crystal	system	functional	remark	energy of solution of hexagonal La<sub>2</sub>O<sub>3</sub> with uptake of H<sub>2</sub>O and formation of monoclinic ZrO<sub>2</sub> [eV per La]
isolated slab with 6 metal-atom layers built from bulk P21/c ZrO<sub>2</sub> in the (-111) orientation	with 2 H2O taken up on each face, doped with 1 La for Zr and 1 interstitial H per 44 Å² cell, dopants in the second cation layer	one-shot HSE06 on r2SCAN+rVV10 orbitals and geometries	not checked against measurements	0.751